[DFT (r2SCAN)] Ba₂LuHfHO₅ (Pma2): ΔHf = -3.17 eV/atom
[hybrid DFT (HSE06)] Li₂Mg₃ZrO₆ (C2/m): computed VBM–CBM gap = 6.34 eV
[DFT-LDA] Ta7PtB8 (Pmmn), compare: mixture: volume V calculated within the local density approximation (LDA) = 10.75 Å³ per atom, LDA formation energy = -0.826 eV/atom
[DFT (r2SCAN)] DyTm₃O₆ (Ia3̄), neutral missing O atom, O-rich conditions: formation energy = 7.21 eV
[hybrid DFT (HSE06)] Sm₂Ti₂O₇ (Fd3̄m) (remark: 4f levels left out): computed minimum vertical gap between the valence and conduction bands = 4.53 eV [measured: band gap 3.5 eV]
[r2SCANh] Li₂MgHf₂N₄ (R3̄m): net magnetic moment μ = 0.00 μB/atom
[DFT (r2SCAN)] BiMn₃(IO₃)(SeO₃)₇ (P1): compression modulus = 27 GPa
[hybrid DFT (HSE06)] HgZnCl₄ (I222): computed VBM–CBM gap = 3.63 eV
[DFT (r2SCAN)] Sc₆RuSb₂ (P6̄2m): volume = 22.3 Å³ per atom
[hybrid DFT (HSE06)] HgTiTeO6 (R3): computed VBM–CBM gap = 3.11 eV
[DFT (r2SCAN)] BaAl4 (Imma): compression modulus = 46 GPa
[r2SCAN+rVV10] Pt₁₃Te₂₃ (P31m): ρ_calc = 10.40 g/cm³, decomposition energy ΔEd (compound minus competing phases) = 29 meV per atom, cohesive energy = 4.20 eV/atom, D(EF) = 0.28 per eV per atom
[DFT (r2SCAN)] Ta3W4C3 (I4/mmm): decomposition energy ΔEd (compound minus competing phases) = 10 meV per atom
[DFT (r2SCAN)] LaPtP (P-6m2): net magnetic moment μ = 0.00 μB/atom
[r2SCAN+rVV10] Cs₇MgTe₅F₂₃ (P1̄): ρ_calc = 4.59 g/cm³, decomposition energy ΔEd (compound minus competing phases) = 124 meV per atom, cohesive energy = 3.69 eV/atom
[DFT (r2SCAN)] PtSnTe (Pca2₁): ρ_calc = 10.45 g/cm³, decomposition energy ΔEd (compound minus competing phases) = -93 meV per atom, cohesive energy = 4.30 eV/atom
[DFT (r2SCAN)] FeCo₂Ga₄ (I4/mmm): net magnetic moment μ = 0.03 μB/atom
[DFT (r2SCAN)] TiO(SO4)·H2O (P212121): ΔHf = -1.88 eV/atom
[DFT (r2SCAN)] Zr4SiCN4 (R3m): ρ_calc = 6.47 g/cm³, decomposition energy ΔEd (compound minus competing phases) = 78 meV per atom, cohesive energy = 6.97 eV/atom, D(EF) = 0.07 per eV per atom
[DFT (r2SCAN)] Ca₂Zn₂ThSi₃O₁₂ (I4₁/acd): volume = 11.4 Å³ per atom
[r2SCAN+rVV10] PtTe (P4₂/mmc): ΔHf = -0.25 eV/atom
[DFT (r2SCAN)] Ag₂ZnF₄ (Fd3̄m): ρ_calc = 5.59 g/cm³, cohesive energy = 3.24 eV/atom
[DFT (r2SCAN)] wolframite-type ScTaO4 (P2/c): volume = 11.7 Å³ per atom
[DFT (r2SCAN)] (011̄5) Rb₂Sn₂O₃ surface (R3̄m): surface energy σ = 0.43 J/m^2